Q: What does GAM give for Fe2P2O7 (#14)?
A: The magnetic moment is 0.73 μB/atom.